DFT results

At the r2SCAN+SOC level, a neutral phosphorus vacancy in BaPdP (No. 187) (24 atoms per supercell, pure elements as reference) (remark: doubtful) shows an energy of formation of 2.31 eV. At the HSE06 hybrid DFT level, copper incorporated on the silver sublattice in La6AuAg (No. 12) (on 1 of 4 sublattice sites) shows an energy of substitution of 0.14 eV. According to N12, a neutral zinc vacancy (14-fold site) in MgCu3Zn9 (No. 2) (simulation box of 26 atoms) has a DOS near E_F (about ±0.4 eV) of 0.230 states/eV per atom. According to DFT (PBEsol), Ca substituting for Mg (6-fold site) in Mg2PdO4 (Imma) (1 in 16) has a calculated widest band gap in the vicinity of the Fermi level of 0.593 eV and a calculated HOMO-LUMO gap of 0.593 eV.